With HSE06 hybrid DFT, we obtain for AgRu₂W in Ama2 a heat of formation of 0.38 eV per atom. Calculations on KScS₂ in R-3m with DFT (PBEsol) yield a heat of formation of -1.82 eV per atom. Calculations on ZrSe in P6₃mc with RPA@r2SCAN (remark: doubtful: it includes the strain energy of another functional's geometry) yield a heat of formation of -0.94 eV per atom. Calculations on Sc₃O in P6₃22 with DFT (PBEsol) yield a heat of formation of -1.52 eV per atom. Calculations on Zr2PdAl2 in P4/mbm with DFT-LDA (remark: doubtful: it includes the strain energy of another functional's geometry) yield a heat of formation of -0.63 eV per atom. Calculations on Sc2HfAg in P4/mmm with optB88-vdW yield a heat of formation of -0.16 eV per atom. Calculations on LuAlNb2O8 in Cm with DFT-LDA (remark: doubtful: it includes the strain energy of another functional's geometry) yield a heat of formation of -3.26 eV per atom. Calculations on Cu₅Ag in Pmmm with RPA@r2SCAN yield a heat of formation of 0.04 eV per atom.